Computed values

RPBE gives SiC [P6<sub>3</sub>mc] (4H polytype, in tension along [0001], other stresses relaxed) a σ<sub>true</sub> at 1% tensile strain of 5.01 GPa, a σ<sub>true</sub> at 2.5% tensile strain of 12.1 GPa, a σ<sub>true</sub> at 5% tensile strain of 22.7 GPa, a σ<sub>true</sub> at 7.5% tensile strain of 31.4 GPa, a σ<sub>true</sub> at 10% tensile strain of 38.0 GPa and a σ<sub>true</sub> at 12.5% tensile strain of 42.1 GPa.

RPBE predicts that ordered Ga-for-Al substitution (1 per 2 Al sites) in AlN [P6<sub>3</sub>mc] (wurtzite structure, neutral AlGaN2 cell of symmetry P3m1, Ga fills whole (0001) planes, in tension along [0001], other stresses relaxed) has a σ<sub>true</sub> at 13.5% tensile strain of 30.4 GPa, a σ<sub>true</sub> at 15% tensile strain of 30.0 GPa and a σ<sub>true</sub> at 17.5% tensile strain of 24.8 GPa.

RPBE predicts that W [Im-3m] (under a constant hydrostatic tension of 2 GPa, in tension along [111], other stresses relaxed, stress and strain counted from the hydrostatic state) has a σ<sub>true</sub> at 1% tensile strain of 3.43 GPa, a σ<sub>true</sub> at 2.5% tensile strain of 7.92 GPa, a σ<sub>true</sub> at 5% tensile strain of 14.1 GPa, a σ<sub>true</sub> at 7.5% tensile strain of 19.4 GPa, a σ<sub>true</sub> at 10% tensile strain of 23.1 GPa and a σ<sub>true</sub> at 12.5% tensile strain of 26.5 GPa.

DFT-PBEsol predicts that SiO2 [P3121] (α-quartz structure, in uniaxial strain normal to (11-20), lateral lattice held) has a σ<sub>true</sub> at 30.8% tensile strain of 40.6 GPa.

RPBE gives ordered Bi-for-Si substitution (1 per 16 Si sites) in Si [Fd-3m] (neutral Si15Bi cell of symmetry F-43m, in tension along [111], other stresses relaxed) a σ<sub>true</sub> at 1% tensile strain of 1.19 GPa, a σ<sub>true</sub> at 2.5% tensile strain of 3.00 GPa, a σ<sub>true</sub> at 5% tensile strain of 6.12 GPa, a σ<sub>true</sub> at 7.5% tensile strain of 9.01 GPa, a σ<sub>true</sub> at 10% tensile strain of 11.3 GPa and a σ<sub>true</sub> at 12.5% tensile strain of 12.7 GPa.

DFT-PBEsol predicts that TiN [Fm-3m] (in uniaxial strain normal to (111), lateral lattice held) (remark: past the first instability in r2SCAN) has a σ<sub>true</sub> at 15% tensile strain of 60.1 GPa, a σ<sub>true</sub> at 18% tensile strain of 68.2 GPa, a σ<sub>true</sub> at 21% tensile strain of 75.3 GPa, a σ<sub>true</sub> at 24% tensile strain of 81.3 GPa, a σ<sub>true</sub> at 27% tensile strain of 86.5 GPa and a σ<sub>true</sub> at 30% tensile strain of 90.9 GPa.

RPBE gives ordered Sc-for-Ga substitution (1 per 8 Ga sites) in GaAs [F-43m] (neutral Ga7ScAs8 cell of symmetry F-43m, in tension along [111], other stresses relaxed) a σ<sub>true</sub> at 15% tensile strain of 7.62 GPa.

DFT-r2SCAN gives RuAl [Pm-3m] (in tension along [100], other stresses relaxed) a σ<sub>true</sub> at 15% tensile strain of 25.6 GPa, a σ<sub>true</sub> at 16.4% tensile strain of 26.5 GPa, a σ<sub>true</sub> at 17.5% tensile strain of 25.9 GPa, a σ<sub>true</sub> at 18.1% tensile strain of 25.2 GPa, a σ<sub>true</sub> at 18.8% tensile strain of 24.3 GPa and a σ<sub>true</sub> at 20% tensile strain of 22.8 GPa.